Simulation summary

- CaZn4Ge3 in P4/mmm: DFT-LDA density of states N(E) averaged over approximately E_F ± 0.4 eV 0.210 states/eV per atom
- Y6GaTe5 in C2/m: DFT (PBEsol) bulk modulus B 64 GPa